rhombohedral InLa<sub>2</sub>O<sub>6</sub>Sc (#148) | MS-PBEl (remark: doubtful) | m<sub>h</sub>* (harmonic average over directions) 1.218 mₑ
rhombohedral C<sub>2</sub>V<sub>3</sub> (#167) | PBEsol (remark: without LO-TO splitting) | top zone-centre optical mode 730 cm⁻¹
trigonal Pt<sub>2</sub>S<sub>2</sub>Te<sub>4</sub>Zr (#156), +1.5% (0001) biaxial strain | r2SCAN+rVV10 | density of states within about 0.2 eV of the Fermi energy 0.424 states/eV per atom | strain-induced change in total energy 4.471 meV/atom | direction-averaged in-plane stress σ<sub>ip</sub> (positive for tension) 1.989 GPa
Li2AgAl3Te6 (P31m) | r2SCAN | m<sub>h</sub>* (harmonic average over directions) 0.389 mₑ | largest normal-mode wavenumber at the simulation cell's Brillouin-zone center 344.3 cm⁻¹ | mixing energy relative to AgAlTe<sub>2</sub> and LiAlTe<sub>2</sub> in the P3m1 structure -0.822 meV/atom